| formula | space group | case | method | remark | result |
|---|---|---|---|---|---|
| S at the Cu Σ3 (111)[1-10] symmetric tilt GB (fcc) | - | one segregated atom for every 0.66 nm² of boundary | DFT-PBEsol | the same calculation in r2SCAN missed its lab check | minimum segregation energy over all sites, relative to a substitutional site in bulk Cu (negative if bound) -0.02 eV |
| HfZrO4 | P21, No. 4 | Y incorporated on the Zr sublattice, chemically ordered alloy | DFT-r2SCAN | - | Bader charge of the Y atom in charge state +1 2.25 e; Bader charge of the Y atom in charge state -1 2.25 e |
| an isolated pair of neutral Ba and Pt atoms | - | lowest electronic state found | scalar-relativistic r2SCAN | - | highest occupied molecular orbital energy at a separation of 1.5 Å -3.06 eV; highest occupied molecular orbital energy at a separation of 1.6 Å -3.09 eV; highest occupied molecular orbital energy at a separation of 1.8 Å -3.27 eV; highest occupied molecular orbital energy at a separation of 2 Å -3.54 eV; highest occupied molecular orbital energy at a separation of 2.2 Å -3.78 eV |
| α-quartz SiO2 | P3221, No. 154 | interstitial Pt atom, charge -1, spin 1/2, about C1 symmetry, nucleus: O with 2 Si at 1.60 to 1.86 Å and 1 Pt at 2.35 Å, 2.35 Å from the atom with the most spin | PBEsol on HSE06 geometries | this charge is never the stable one | a_iso(¹⁷O) -93.3 MHz; anisotropic ¹⁷O hyperfine coupling constant b (A∥ = a + 2b) -31.7 MHz; ¹⁷O quadrupolar coupling constant C_Q 3.98 MHz; ∫(ρ↑ − ρ↓) dV over the atom's Voronoi cell 0.197 electrons |
| Si22C22O33H66 model of organosilicate glass (SiCOH) with a methyl-to-silicon ratio of 1 | - | reaction Si-O + HCl → Si-Cl + H-O of one molecule with one Si-O bond, at one 1.65 Å bond picked for a low product, with the attacked Si bonded to 3 O and 1 C, and the leaving O to 2 Si at an angle of 128° to the bond, in the product | r2SCAN+rVV10 | the glass is a bond-switching model | Bader charge on Si at the site of attack 3.07 e; Bader charge of the leaving oxygen -1.46 e; Bader charge on the Cl atom of the molecule -0.77 e; Bader charge on the transferred H atom 0.64 e |
| glassy GaF3 | - | reaction Ga* + 3 F* + 2 Hacac(g) → Ga vacancy + GaF(acac)2(g) + 2 HF(g) at a top Ga atom (originally bonded to 5 F), 1.39 nm^2 surface supercell | rev-vdW-DF2//r2SCAN+rVV10 | r2SCAN+rVV10 missed its lab check on which materials etch; one site of one small amorphous model | overall reaction energy, normalised to the number of atoms removed 1.62 eV |
| Si substituting for one Ru atom at a depth of 4.2 Å in Ru(0001) | - | - | rev-vdW-DF2 | this method missed its lab check on pure metals | substitution energy of Si for Ru relative to bulk Si and bulk Ru -0.27 eV |
| hydrogenated amorphous carbon with 36 atomic percent hydrogen (simulated as C96H54) | - | one Xe atom | transition-state theory on PBE0-D3(BJ) on r2SCAN+rVV10 geometries | not checked against measurements; the glass is a bond-switching model; uncertain by an order of magnitude or more; a real film may be far more permeable; in some cells the gas is partly an ion, which semilocal DFT favours | log₁₀[P/(mol m⁻¹ s⁻¹ Pa⁻¹)] for the dilute gas at 25 °C, 5-cell median -82.7; log₁₀[P/(mol m⁻¹ s⁻¹ Pa⁻¹)] for the dilute gas at 200 °C, 5-cell median -57.4; log₁₀[P/(mol m⁻¹ s⁻¹ Pa⁻¹)] for the dilute gas at 400 °C, 5-cell median -44.6 |
| NiSi (201) | Pnma, No. 62 | outer planes as cut: Si/Si/Ni/Si at depths of 0.0/0.3/0.6/0.8 Å, axes: 5.2 × 3.4 × 5.6 Å | r2SCAN+rVV10//rev-vdW-DF2 | not checked against measurements | surface energy σ (at mid-range chemical potentials) 2.43 J m⁻² |
| monoclinic HfO2 | P21/c, No. 14 | Ni incorporated on the Hf sublattice, charge -2, spin 1, about C1 symmetry, nucleus: O with 3 Hf at 2.10 to 2.18 Å and 1 Ni at 2.29 Å, 2.29 Å from the atom with the most spin | r2SCAN on HSE06 geometries | - | ¹⁷O quadrupolar coupling constant C_Q -0.73 MHz; ∫(ρ↑ − ρ↓) dV over the atom's Voronoi cell 0.026 electrons |
| monoclinic HfO2, space group P21/c, doped with barium (3.12% of cation sites) and containing 1.56% compensating oxygen vacancies | - | coherent with the (001) plane of the polar phase at -1% biaxial strain, in its own most stable orientation, one SQS supercell (Hf31BaO63) | DFT (LDA) | not checked against measurements | average low-frequency dielectric constant at constant strain 17.2; clamped out-of-plane static dielectric constant with the long axis normal to the film and the 2-fold axis in-plane 14.8; average high-frequency dielectric constant ε_∞ 5.01; lowest principal static κ at fixed strain 14.4; middle eigenvalue of the static dielectric tensor at fixed strain 18.4; highest principal static relative permittivity at constant strain 18.9 |
| perovskite SrTiO3 with 1 La for Sr and 1 Al for Ti in 4 formula units | - | lowest arrangement found, (111) film at 0% biaxial strain, space group P1, pseudocubic axes a ≤ b ≤ c | DFT-PBEsol | not checked against measurements; functionals disagree on how polar it is; for one orientation of the dopants; omits the quantum motion that keeps real SrTiO3 non-polar; includes local shifts around the defects | mean polar off-centring of titanium along the a axis 0.002 Å; mean polar displacement Δ_Ti along b 0.024 Å; site-averaged Ti polar displacement δ_c 0.005 Å |
| Ru(0001) (clean) vs. a-HfO2 (6.7 OH nm⁻²) | - | initial uptake of (cyclopentadienyl)tris(dimethylamido)hafnium after the inhibitor bis(dimethylamino)dimethylsilane (100 Pa; a full layer wherever it stays), 10 Pa precursor partial pressure | transition-state theory on optB88-vdW//r2SCAN+rVV10 (no better than guessing on published processes) | r2SCAN+rVV10 missed its lab check on sticking probabilities; first steps on ideal surfaces, not a film's selectivity; one patch of a glass that a learned potential made; this approach missed its lab check on selectivity; uptake on HfO2 is rough; uptake on Ru(0001) may be too high | log10 uptake rate on Ru(0001) minus log10 uptake rate on HfO2 at 150 °C 11.7; log10 uptake rate on Ru(0001) minus log10 uptake rate on HfO2 at 250 °C 9.5; log10 uptake rate on Ru(0001) minus log10 uptake rate on HfO2 at 350 °C 8.0 |
| clean tungsten (110) surface | - | reaction Al(iBu)3 → Al(iBu)2* + iBu* (Al(iBu)3 = triisobutylaluminium), 10 Pa gas pressure, 1.48 nm² cell | transition-state theory on optB88-vdW//r2SCAN+rVV10 | r2SCAN+rVV10 missed its lab check on sticking probabilities | log10 k_r (reverse reaction, k_r in s⁻¹) at 250 °C 6.9; log10 of the reactive sticking coefficient at 250 °C 0.0 |
| Si dangling bond (Si_3≡Si•) with added F near the Al2O3/Si(001) interface | - | 0.6 Å inside the Si from interface 2, where its bottom (001) surface meets Al2O3 | DFT-r2SCAN | one site in one model; shallow levels aren't counted; a lower structure may be missing | most stable charge state over the full Si bandgap 0.00 e |
| clean Si(111)-2×2 with adatoms | - | band of the Si-Si stretch of SiH3 bonded to Si (mixed with the motion of the slab's own bonds; 2 modes per cell) at the reacting site after the step Si2H6(g) → SiH3* + SiH3* (at an adatom and the nearest rest atom (bare Si and bare Si)), 1.5 nm² cell | rev-vdW-DF2 | not checked against measurements; the product may have lower forms; less sure, as it couples to atoms that were held | I_IR per cell (E ⊥ surface) 4.2 km/mol |
| a free-standing (101) film of 8 cation layers cut from polar orthorhombic (Pca21) ZrO2 | - | polar axis c, with 1 × (O replaced by N on the positive face and O replaced by F on the negative face) per 37 Å² cell | one-shot HSE06 on r2SCAN+rVV10 orbitals and geometries | not checked against measurements; the k-mesh can miss a band edge | ionization energy (IE) of the surface toward which the polarization points 6.62 eV; IE of the P⁻ face 7.54 eV; electron affinity of the positive polar surface 1.89 eV; electron affinity (EA) on the face with negative polarisation charge 2.82 eV; calculated band gap E_g (counting any surface states) 4.72 eV |
| AlN | P63mc | ordered alloy with In on 1 of 8 Al sites, wurtzite structure, neutral Al7InN8 cell of symmetry P3m1, in tension along [0001], other stresses relaxed | DFT-PBEsol | - | Cauchy stress at 13.9% tensile strain 35.7 GPa; Cauchy stress at 14.3% tensile strain 35.6 GPa; Cauchy stress at 14.7% tensile strain 35.5 GPa |
| β-Ga2O3 (space group C2/m) doped with 1.6×10²¹ cm⁻³ H (2.78% substitution on the O sublattice) | - | uncharged dopants in a regular array, each next to 3 gallium atoms (1 in tetrahedral positions), r2SCAN lattice as before doping, mirror-only site symmetry, SOC ignored | HSE06 on r2SCAN geometries | not checked against measurements; another form is close in energy, and other methods may prefer it | zone-folding-corrected Fermi velocity ratio v_F(doped)/v_F(undoped band) 0.80; Fermi-surface spectral weight of the unfolded band 74 %; H band character at E_F 0.7 %; projection of the pristine host band onto the atom the dopant replaces, at the Fermi surface 1.5 % |
| solid Zn(Me)2 | - | crystalline molecular solid, P21/c symmetry, primitive-cell Z = 4 | r2SCAN+rVV10//rev-vdW-DF2 | the same calculation in rev-vdW-DF2 missed its lab check on differences between like compounds; melting and decomposition are ignored | log10 of the vapor pressure in Pa at -150 °C -8.5; log10 of the vapor pressure in Pa at -100 °C -2.2; log10 of the vapor pressure in Pa at -50 °C 1.2; log10 of the vapor pressure in Pa at 25 °C 4.2; temperature for a sublimation pressure of 1 Torr 242 K |
| the reaction AlH(CH3)Br* → AlH(CH3)* + Br* on Al-terminated Al3Ti(110) | - | - | r2SCAN+rVV10//rev-vdW-DF2 | the same calculation in rev-vdW-DF2 missed its lab check; the top lies below the separated reactants or products | intrinsic activation energy of the surface step, from the adsorbed reactant 0.13 eV; transition-state energy referenced to the vapour-phase reactant -1.89 eV |
| adsorbate-free Ir(111) | - | Si atom (bonded to N and 3 C) of intact adsorbed SiMe3(NMe2), adsorbate coverage of 0.98 per nm² | r2SCAN ΔSCF on r2SCAN+rVV10 geometries | not checked against measurements | core-level Si 2p3/2 binding-energy shift (relative to Si bonded to N and 3 C in gaseous SiMe3(NMe2), after adding the adsorbate-free surface's work function) 0.49 eV; initial-state part of the Si 2p3/2 shift (relative to Si bonded to N and 3 C in gaseous SiMe3(NMe2), after adding the adsorbate-free surface's work function) 2.23 eV; final-state (screening) part of the Si 2p3/2 shift (relative to Si bonded to N and 3 C in gaseous SiMe3(NMe2), after adding the adsorbate-free surface's work function) -1.74 eV |
| gaseous SiH2FI | - | name: fluoroiodosilane | ωB97M-V without VV10//ωB97X-D3(BJ) | not checked against measurements | mean static electronic polarisability 8.99 Å^3 |
| amorphous In-Ga-Zn oxide (In:Ga:Zn = 4:1:1) | - | In atom (bonded to 6 O at 2.08 to 2.30 Å), defect-free, quenched sample 1 | r2SCAN with semicore states | such values missed their lab check, which had only other elements; a learned potential made the glass | ¹¹⁵In quadrupole coupling C_Q (eQV_zz/h) -209 MHz |